Relaxed structures from a DFT study of the etch step (*N)2(*NH)SiF + H2O(g) → (*N)(*NH)SiF(OH) + *NH (H2O breaking the Si-N back bond (to *N)) on amorphous Si3N4 with 4.3 F and 4.3 NH per nm²

They can include metastable forms, forms that only their symmetry keeps from distorting, and reference structures, such as a clean host or a free molecule. Many lattices were held, and may come from another functional. Learned potentials proposed many of the starting structures, and made any amorphous part.

A slab (5 F, 20 H, 41 N, 1 O and 31 Si atoms), relaxed in r2SCAN+rVV10 with the first 39 atoms held:
98
Lattice="10.7284 0 0 0.5929 10.8538 0 0 0 22.5" pbc="T T F"
H 2.188 4.547 6
H 5.754 2.33 6.18
H 10.494 4.261 6.169
H 3.997 7.335 6.398
H 6.981 8.052 6.418
H 3.483 2.948 6.589
H 6.258 10.457 6.727
H 5.228 4.859 6.786
Si 1.007 4.577 6.898
H 1.956 8.568 7.009
H 10.335 1.802 7.179
N 3.734 6.919 7.282
Si 5.192 1.868 7.478
N 3.711 2.662 7.536
N 8.811 6.255 7.483
H 2.967 10.382 7.474
N 5.474 0.144 7.553
H 8.732 0.884 7.606
H 11.187 8.916 7.608
N 0.959 6.191 7.706
Si 7.428 7.49 7.714
N 8.138 0.096 7.828
Si 4.791 5.75 7.882
Si 2.231 7.385 7.867
N 10.335 8.554 8.019
N 1.193 3.546 8.275
Si 10.277 6.88 8.401
N 3.258 10.443 8.433
Si 10.619 2.415 8.501
N 6.178 6.616 8.522
Si 6.697 0.455 8.707
N 6.376 2.136 8.839
Si 2.889 3.427 8.774
Si 9.291 9.658 8.783
Si 8.696 4.95 8.914
N 7.897 8.588 8.904
N 9.094 3.269 8.985
N 3.942 4.813 9.137
N 2.371 7.853 9.543
Si 2.268 0.802 9.619
N 0.542 1.138 9.561
Si 3.48 9.264 9.637
Si 7.493 3.035 9.818
N 9.795 5.959 9.791
N 7.268 4.74 9.882
N 3.087 2.271 10.005
N 4.98 8.647 10.031
Si 6.639 8.916 10.035
Si 6.416 6.197 10.207
N 7.105 10.53 10.347
N 9.644 10.508 10.315
Si 3.927 5.09 10.832
N 3.421 10.565 10.81
Si 10.525 0.256 10.894
Si 1.956 7.069 11.111
N 7.063 7.574 11.062
N 5.003 6.301 11.222
N 2.297 5.34 11.282
N 7.784 2.456 11.425
Si 10.024 5.748 11.456
Si 8.425 10.323 11.516
Si 3.664 2.467 11.637
Si 4.677 7.944 11.633
N 0.956 9.68 11.623
N 4.651 3.811 11.663
N 11.095 7.055 11.745
N 10.501 4.108 11.827
N 3.021 8.001 12.146
N 4.749 1.267 12.219
Si 9.426 2.746 12.233
N 10.481 1.36 12.255
Si 1.435 4.245 12.349
Si 4.373 10.708 12.263
Si 10.635 8.566 12.443
N 8.949 8.853 12.386
Si 6.464 1.749 12.491
N 8.708 6.012 12.528
Si 7.925 7.499 12.491
N 2.211 2.71 12.573
H 4.904 4.165 12.595
N 5.272 9.268 12.618
N 7.381 0.382 12.884
Si 2.125 9.363 12.862
Si 1.273 1.399 13.21
H 8.649 5.392 13.326
N 2.928 10.841 13.314
H 5.476 9.116 13.6
F 6.322 2.733 13.736
F 8.98 3.054 13.735
F 1.389 4.937 13.788
F 7.021 7.509 13.829
H 8 10.764 13.776
N 0.857 8.784 13.883
O 4.97 5.321 14.201
H 5.748 5.892 14.213
H 0.966 8.086 14.606
F 0.797 1.776 14.672
H 5.107 4.699 14.923

A slab (5 F, 20 H, 41 N, 1 O and 31 Si atoms), relaxed in r2SCAN+rVV10 with the first 39 atoms held:
98
Lattice="10.7284 0 0 0.5929 10.8538 0 0 0 22.5" pbc="T T F"
H 2.188 4.547 6
H 5.754 2.33 6.18
H 10.494 4.261 6.169
H 3.997 7.335 6.398
H 6.981 8.052 6.418
H 3.483 2.948 6.589
H 6.258 10.457 6.727
H 5.228 4.859 6.786
Si 1.007 4.577 6.898
H 1.956 8.568 7.009
H 10.335 1.802 7.179
N 3.734 6.919 7.282
Si 5.192 1.868 7.478
N 3.711 2.662 7.536
N 8.811 6.255 7.483
H 2.967 10.382 7.474
N 5.474 0.144 7.553
H 8.732 0.884 7.606
H 11.187 8.916 7.608
N 0.959 6.191 7.706
Si 7.428 7.49 7.714
N 8.138 0.096 7.828
Si 4.791 5.75 7.882
Si 2.231 7.385 7.867
N 10.335 8.554 8.019
N 1.193 3.546 8.275
Si 10.277 6.88 8.401
N 3.258 10.443 8.433
Si 10.619 2.415 8.501
N 6.178 6.616 8.522
Si 6.697 0.455 8.707
N 6.376 2.136 8.839
Si 2.889 3.427 8.774
Si 9.291 9.658 8.783
Si 8.696 4.95 8.914
N 7.897 8.588 8.904
N 9.094 3.269 8.985
N 3.942 4.813 9.137
N 2.371 7.853 9.543
Si 2.267 0.798 9.617
N 0.543 1.14 9.562
Si 3.482 9.263 9.638
Si 7.492 3.036 9.818
N 9.796 5.959 9.793
N 7.269 4.742 9.882
N 3.087 2.266 9.999
N 4.98 8.646 10.031
Si 6.639 8.917 10.037
Si 6.416 6.2 10.212
N 7.103 10.532 10.345
N 9.643 10.517 10.312
Si 3.929 5.088 10.829
N 3.421 10.565 10.811
Si 10.524 0.257 10.891
Si 1.956 7.071 11.109
N 7.054 7.58 11.071
N 5.001 6.297 11.224
N 2.297 5.34 11.279
N 7.782 2.46 11.426
Si 10.015 5.757 11.463
Si 8.424 10.33 11.514
Si 3.663 2.461 11.626
Si 4.685 7.941 11.638
N 0.959 9.681 11.616
N 4.651 3.805 11.654
N 11.098 7.056 11.748
N 10.495 4.115 11.842
N 3.023 7.998 12.147
N 4.745 1.268 12.221
Si 9.419 2.744 12.238
N 10.478 1.36 12.255
Si 1.432 4.239 12.329
Si 4.373 10.707 12.265
Si 10.634 8.571 12.437
N 8.954 8.861 12.37
Si 6.458 1.757 12.493
N 8.706 6.028 12.537
Si 7.917 7.514 12.508
N 2.208 2.708 12.561
H 4.829 4.143 12.609
N 5.267 9.271 12.62
N 7.374 0.386 12.883
Si 2.127 9.364 12.858
Si 1.271 1.399 13.205
H 8.618 5.402 13.328
N 2.926 10.844 13.314
H 5.508 9.116 13.593
F 6.311 2.751 13.731
F 8.976 3.043 13.74
F 1.438 4.927 13.789
F 7.041 7.575 13.844
H 8.005 10.773 13.777
N 0.854 8.796 13.878
O 4.337 5.022 14.332
H 3.386 4.976 14.499
H 0.952 8.114 14.618
F 0.804 1.794 14.667
H 4.737 4.417 14.966

A slab (5 F, 20 H, 41 N, 1 O and 31 Si atoms), relaxed in r2SCAN+rVV10 with the first 39 atoms held:
98
Lattice="10.7284 0 0 0.5929 10.8538 0 0 0 22.5" pbc="T T F"
H 2.188 4.547 6
H 5.754 2.33 6.18
H 10.494 4.261 6.169
H 3.997 7.335 6.398
H 6.981 8.052 6.418
H 3.483 2.948 6.589
H 6.258 10.457 6.727
H 5.228 4.859 6.786
Si 1.007 4.577 6.898
H 1.956 8.568 7.009
H 10.335 1.802 7.179
N 3.734 6.919 7.282
Si 5.192 1.868 7.478
N 3.711 2.662 7.536
N 8.811 6.255 7.483
H 2.967 10.382 7.474
N 5.474 0.144 7.553
H 8.732 0.884 7.606
H 11.187 8.916 7.608
N 0.959 6.191 7.706
Si 7.428 7.49 7.714
N 8.138 0.096 7.828
Si 4.791 5.75 7.882
Si 2.231 7.385 7.867
N 10.335 8.554 8.019
N 1.193 3.546 8.275
Si 10.277 6.88 8.401
N 3.258 10.443 8.433
Si 10.619 2.415 8.501
N 6.178 6.616 8.522
Si 6.697 0.455 8.707
N 6.376 2.136 8.839
Si 2.889 3.427 8.774
Si 9.291 9.658 8.783
Si 8.696 4.95 8.914
N 7.897 8.588 8.904
N 9.094 3.269 8.985
N 3.942 4.813 9.137
N 2.371 7.853 9.543
Si 2.268 0.802 9.619
N 0.542 1.139 9.562
Si 3.479 9.264 9.636
Si 7.492 3.035 9.818
N 9.795 5.96 9.791
N 7.268 4.74 9.882
N 3.088 2.272 10.006
N 4.98 8.649 10.029
Si 6.639 8.916 10.035
Si 6.415 6.197 10.208
N 7.106 10.53 10.347
N 9.646 10.505 10.314
Si 3.927 5.089 10.831
N 3.419 10.565 10.81
Si 10.525 0.255 10.894
Si 1.957 7.067 11.111
N 7.061 7.574 11.063
N 5.001 6.302 11.221
N 2.297 5.339 11.282
N 7.78 2.456 11.427
Si 10.024 5.747 11.455
Si 8.429 10.315 11.514
Si 3.664 2.47 11.64
Si 4.678 7.945 11.63
N 0.957 9.679 11.625
N 4.651 3.814 11.667
N 11.097 7.053 11.744
N 10.499 4.106 11.825
N 3.022 7.999 12.146
N 4.748 1.268 12.217
Si 9.424 2.745 12.232
N 10.477 1.358 12.256
Si 1.432 4.244 12.349
Si 4.372 10.709 12.263
Si 10.639 8.563 12.444
N 8.954 8.849 12.384
Si 6.464 1.737 12.487
N 8.708 6.011 12.529
Si 7.926 7.498 12.491
N 2.209 2.709 12.572
H 4.911 4.177 12.596
N 5.27 9.27 12.616
N 7.377 0.369 12.879
Si 2.127 9.363 12.863
Si 1.272 1.399 13.211
H 8.659 5.399 13.334
N 2.929 10.842 13.315
H 5.488 9.124 13.595
F 8.978 3.053 13.734
F 6.334 2.695 13.757
F 1.381 4.939 13.785
F 7.021 7.52 13.828
H 8.035 10.778 13.782
N 0.859 8.782 13.884
O 5.18 5.18 14.245
H 5.789 5.928 14.228
H 0.969 8.087 14.61
F 0.793 1.775 14.672
H 5.655 4.483 14.71

A slab (5 F, 20 H, 41 N, 1 O and 31 Si atoms), relaxed in r2SCAN+rVV10 with the first 39 atoms held:
98
Lattice="10.7284 0 0 0.5929 10.8538 0 0 0 22.5" pbc="T T F"
H 2.188 4.547 6
H 5.754 2.33 6.18
H 10.494 4.261 6.169
H 3.997 7.335 6.398
H 6.981 8.052 6.418
H 3.483 2.948 6.589
H 6.258 10.457 6.727
H 5.228 4.859 6.786
Si 1.007 4.577 6.898
H 1.956 8.568 7.009
H 10.335 1.802 7.179
N 3.734 6.919 7.282
Si 5.192 1.868 7.478
N 3.711 2.662 7.536
N 8.811 6.255 7.483
H 2.967 10.382 7.474
N 5.474 0.144 7.553
H 8.732 0.884 7.606
H 11.187 8.916 7.608
N 0.959 6.191 7.706
Si 7.428 7.49 7.714
N 8.138 0.096 7.828
Si 4.791 5.75 7.882
Si 2.231 7.385 7.867
N 10.335 8.554 8.019
N 1.193 3.546 8.275
Si 10.277 6.88 8.401
N 3.258 10.443 8.433
Si 10.619 2.415 8.501
N 6.178 6.616 8.522
Si 6.697 0.455 8.707
N 6.376 2.136 8.839
Si 2.889 3.427 8.774
Si 9.291 9.658 8.783
Si 8.696 4.95 8.914
N 7.897 8.588 8.904
N 9.094 3.269 8.985
N 3.942 4.813 9.137
N 2.371 7.853 9.543
Si 2.269 0.802 9.619
N 0.543 1.139 9.562
Si 3.48 9.264 9.636
Si 7.492 3.035 9.818
N 9.794 5.96 9.791
N 7.268 4.74 9.882
N 3.088 2.272 10.006
N 4.98 8.649 10.029
Si 6.639 8.916 10.035
Si 6.415 6.197 10.208
N 7.106 10.53 10.347
N 9.646 10.506 10.314
Si 3.927 5.089 10.831
N 3.42 10.565 10.81
Si 10.526 0.255 10.894
Si 1.957 7.068 11.111
N 7.061 7.575 11.064
N 5.001 6.302 11.22
N 2.297 5.339 11.282
N 7.781 2.456 11.426
Si 10.024 5.747 11.456
Si 8.428 10.318 11.515
Si 3.665 2.469 11.639
Si 4.678 7.945 11.631
N 0.957 9.679 11.624
N 4.652 3.813 11.664
N 11.097 7.053 11.744
N 10.499 4.106 11.825
N 3.023 8 12.146
N 4.748 1.268 12.219
Si 9.425 2.745 12.232
N 10.479 1.358 12.256
Si 1.433 4.244 12.349
Si 4.372 10.709 12.263
Si 10.639 8.563 12.443
N 8.953 8.85 12.384
Si 6.464 1.74 12.488
N 8.709 6.011 12.53
Si 7.927 7.499 12.492
N 2.21 2.71 12.573
H 4.917 4.175 12.592
N 5.27 9.27 12.617
N 7.378 0.372 12.881
Si 2.126 9.363 12.863
Si 1.272 1.399 13.211
H 8.662 5.402 13.337
N 2.929 10.842 13.316
H 5.487 9.122 13.596
F 6.33 2.708 13.75
F 8.979 3.053 13.734
F 1.379 4.939 13.785
F 7.023 7.52 13.83
H 8.029 10.775 13.781
N 0.859 8.782 13.883
O 5.133 5.216 14.234
H 5.795 5.918 14.231
H 0.97 8.087 14.61
F 0.794 1.776 14.672
H 5.521 4.513 14.767

A slab (5 F, 20 H, 41 N, 1 O and 31 Si atoms), relaxed in r2SCAN+rVV10 with the first 39 atoms held:
98
Lattice="10.7284 0 0 0.5929 10.8538 0 0 0 22.5" pbc="T T F"
H 2.188 4.547 6
H 5.754 2.33 6.18
H 10.494 4.261 6.169
H 3.997 7.335 6.398
H 6.981 8.052 6.418
H 3.483 2.948 6.589
H 6.258 10.457 6.727
H 5.228 4.859 6.786
Si 1.007 4.577 6.898
H 1.956 8.568 7.009
H 10.335 1.802 7.179
N 3.734 6.919 7.282
Si 5.192 1.868 7.478
N 3.711 2.662 7.536
N 8.811 6.255 7.483
H 2.967 10.382 7.474
N 5.474 0.144 7.553
H 8.732 0.884 7.606
H 11.187 8.916 7.608
N 0.959 6.191 7.706
Si 7.428 7.49 7.714
N 8.138 0.096 7.828
Si 4.791 5.75 7.882
Si 2.231 7.385 7.867
N 10.335 8.554 8.019
N 1.193 3.546 8.275
Si 10.277 6.88 8.401
N 3.258 10.443 8.433
Si 10.619 2.415 8.501
N 6.178 6.616 8.522
Si 6.697 0.455 8.707
N 6.376 2.136 8.839
Si 2.889 3.427 8.774
Si 9.291 9.658 8.783
Si 8.696 4.95 8.914
N 7.897 8.588 8.904
N 9.094 3.269 8.985
N 3.942 4.813 9.137
N 2.371 7.853 9.543
Si 2.268 0.797 9.619
N 0.543 1.137 9.558
Si 3.485 9.261 9.635
Si 7.494 3.036 9.818
N 9.795 5.961 9.793
N 7.268 4.742 9.879
N 3.084 2.269 10.004
N 4.979 8.632 10.02
Si 6.636 8.919 10.036
Si 6.419 6.2 10.211
N 7.1 10.533 10.348
N 9.64 10.507 10.31
Si 3.93 5.091 10.827
N 3.428 10.561 10.811
Si 10.519 0.253 10.882
Si 1.965 7.063 11.105
N 7.047 7.583 11.076
N 5.009 6.289 11.24
N 2.302 5.333 11.279
N 7.791 2.469 11.424
Si 10.02 5.748 11.459
Si 8.42 10.315 11.522
Si 3.663 2.455 11.632
N 4.65 3.8 11.641
Si 4.696 7.942 11.637
N 0.962 9.679 11.612
N 11.11 7.042 11.747
N 10.499 4.108 11.831
N 3.028 7.994 12.144
N 4.75 1.268 12.218
N 10.478 1.355 12.245
Si 9.423 2.744 12.222
Si 1.433 4.243 12.344
Si 4.38 10.707 12.269
Si 10.643 8.556 12.414
N 8.971 8.841 12.352
Si 6.473 1.726 12.49
H 5.005 4.084 12.549
N 8.708 6.016 12.53
Si 7.927 7.508 12.505
N 2.21 2.708 12.569
N 5.26 9.272 12.613
Si 2.135 9.363 12.846
N 7.324 0.326 12.888
Si 1.271 1.396 13.193
H 8.631 5.401 13.33
N 2.922 10.844 13.308
H 5.689 9.176 13.524
F 6.332 2.759 13.694
F 8.993 3.009 13.739
H 7.821 0.161 13.777
F 1.405 4.937 13.783
F 7.039 7.565 13.832
N 0.854 8.788 13.878
H 0.982 8.053 14.564
F 0.774 1.758 14.66
H 10.372 10.148 14.815
O 9.667 10.754 15.114
H 9.531 0.733 15.283

A slab (5 F, 20 H, 41 N, 1 O and 31 Si atoms), relaxed in r2SCAN+rVV10 with the first 39 atoms held:
98
Lattice="10.7284 0 0 0.5929 10.8538 0 0 0 22.5" pbc="T T F"
H 2.188 4.547 6
H 5.754 2.33 6.18
H 10.494 4.261 6.169
H 3.997 7.335 6.398
H 6.981 8.052 6.418
H 3.483 2.948 6.589
H 6.258 10.457 6.727
H 5.228 4.859 6.786
Si 1.007 4.577 6.898
H 1.956 8.568 7.009
H 10.335 1.802 7.179
N 3.734 6.919 7.282
Si 5.192 1.868 7.478
N 3.711 2.662 7.536
N 8.811 6.255 7.483
H 2.967 10.382 7.474
N 5.474 0.144 7.553
H 8.732 0.884 7.606
H 11.187 8.916 7.608
N 0.959 6.191 7.706
Si 7.428 7.49 7.714
N 8.138 0.096 7.828
Si 4.791 5.75 7.882
Si 2.231 7.385 7.867
N 10.335 8.554 8.019
N 1.193 3.546 8.275
Si 10.277 6.88 8.401
N 3.258 10.443 8.433
Si 10.619 2.415 8.501
N 6.178 6.616 8.522
Si 6.697 0.455 8.707
N 6.376 2.136 8.839
Si 2.889 3.427 8.774
Si 9.291 9.658 8.783
Si 8.696 4.95 8.914
N 7.897 8.588 8.904
N 9.094 3.269 8.985
N 3.942 4.813 9.137
N 2.371 7.853 9.543
Si 2.235 0.788 9.62
N 0.516 1.132 9.566
Si 3.466 9.255 9.634
Si 7.53 3.034 9.787
N 9.798 5.945 9.788
N 7.252 4.732 9.859
N 3.069 2.247 10.012
Si 6.622 8.905 10.032
N 4.956 8.628 10.05
Si 6.42 6.189 10.207
N 7.043 10.532 10.34
N 9.595 10.556 10.331
Si 3.955 5.051 10.84
N 3.337 10.532 10.817
Si 10.498 0.257 10.912
Si 1.951 7.056 11.1
N 7.053 7.567 11.053
N 8.116 2.56 11.33
N 2.336 5.335 11.297
N 5.021 6.259 11.257
Si 10.035 5.752 11.456
Si 8.333 10.4 11.513
N 4.666 3.721 11.606
Si 4.653 7.905 11.646
N 0.899 9.664 11.63
Si 3.647 2.403 11.652
N 11.086 7.063 11.706
N 10.598 4.157 11.865
H 7.404 2.435 12.039
Si 9.581 2.798 12.227
N 2.985 7.975 12.162
N 10.533 1.355 12.285
Si 4.198 10.588 12.304
N 4.536 1.137 12.366
Si 1.507 4.264 12.396
Si 10.557 8.556 12.402
N 8.89 8.904 12.358
H 5.182 3.937 12.451
N 8.724 6.044 12.529
Si 7.897 7.52 12.496
N 2.224 2.697 12.616
N 5.209 9.22 12.647
N 7.262 0.434 12.912
Si 2.021 9.295 12.898
Si 1.277 1.377 13.257
H 8.644 5.431 13.331
N 2.817 10.752 13.373
Si 5.822 1.144 13.479
H 5.404 9.068 13.631
H 7.89 0.238 13.691
F 9.038 3.055 13.71
F 1.52 4.966 13.832
F 7.005 7.522 13.824
N 0.739 8.714 13.881
O 6.124 2.667 13.991
H 0.822 7.984 14.576
F 0.823 1.786 14.718
F 5.36 0.318 14.767
H 5.656 2.969 14.775

A slab (5 F, 20 H, 41 N, 1 O and 31 Si atoms), relaxed in r2SCAN+rVV10 with the first 39 atoms held:
98
Lattice="10.7284 0 0 0.5929 10.8538 0 0 0 22.5" pbc="T T F"
H 2.188 4.547 6
H 5.754 2.33 6.18
H 10.494 4.26 6.169
H 3.997 7.335 6.398
H 6.981 8.052 6.418
H 3.483 2.948 6.589
H 6.258 10.457 6.727
H 5.228 4.858 6.786
Si 1.007 4.578 6.898
H 1.956 8.568 7.009
H 10.335 1.802 7.178
N 3.734 6.919 7.282
Si 5.192 1.868 7.478
N 3.711 2.662 7.536
N 8.811 6.255 7.483
H 2.967 10.382 7.474
N 5.474 0.144 7.553
H 8.732 0.884 7.606
H 11.187 8.916 7.608
N 0.959 6.191 7.706
Si 7.428 7.49 7.714
N 8.138 0.096 7.828
Si 4.791 5.75 7.882
Si 2.231 7.385 7.867
N 10.335 8.554 8.019
N 1.193 3.546 8.276
Si 10.277 6.88 8.401
N 3.258 10.443 8.433
Si 10.619 2.415 8.501
N 6.178 6.616 8.522
Si 6.696 0.455 8.708
N 6.376 2.136 8.84
Si 2.89 3.427 8.774
Si 9.291 9.658 8.783
Si 8.696 4.95 8.914
N 7.897 8.588 8.904
N 9.094 3.269 8.985
N 3.942 4.813 9.137
N 2.371 7.853 9.543
Si 2.242 0.791 9.621
N 0.521 1.134 9.566
Si 3.468 9.258 9.637
Si 7.527 3.034 9.782
N 9.797 5.945 9.789
N 7.253 4.732 9.862
N 3.075 2.25 10.013
Si 6.624 8.908 10.033
N 4.959 8.631 10.05
Si 6.415 6.189 10.207
N 7.05 10.535 10.339
N 9.601 10.557 10.324
Si 3.948 5.055 10.84
N 3.351 10.54 10.82
Si 10.501 0.256 10.908
Si 1.952 7.056 11.1
N 7.05 7.567 11.054
N 8.086 2.545 11.334
N 2.327 5.334 11.294
N 5.014 6.266 11.253
Si 10.032 5.751 11.456
Si 8.345 10.398 11.509
N 4.658 3.734 11.612
Si 4.655 7.913 11.648
N 0.906 9.665 11.624
Si 3.645 2.414 11.656
N 11.089 7.057 11.709
N 10.581 4.152 11.874
H 7.343 2.58 12.028
Si 9.563 2.787 12.214
N 2.986 7.979 12.161
N 10.522 1.356 12.281
N 8.902 8.892 12.341
Si 4.208 10.605 12.314
N 4.543 1.16 12.387
Si 1.498 4.264 12.395
Si 10.567 8.554 12.398
H 5.143 3.953 12.477
N 8.714 6.036 12.524
Si 7.901 7.521 12.492
N 2.213 2.699 12.609
N 5.208 9.229 12.65
N 7.278 0.365 12.939
Si 2.027 9.302 12.895
Si 1.271 1.383 13.255
H 8.703 5.475 13.367
N 2.815 10.762 13.372
Si 5.868 1.18 13.454
H 5.421 9.078 13.631
F 8.984 3.056 13.704
H 8.352 10.804 13.733
O 6.178 2.74 13.828
F 1.493 4.971 13.828
F 7.023 7.54 13.828
N 0.745 8.719 13.877
H 7.058 2.925 14.182
H 0.832 7.99 14.572
F 0.794 1.794 14.708
F 5.433 0.416 14.786
